DFT results

crystal & symmetry & method & energy relative to the R3m phase [meV/atom] \\
\hline
4H-silicon carbide & P63mc & PBEsol & -0.47 \\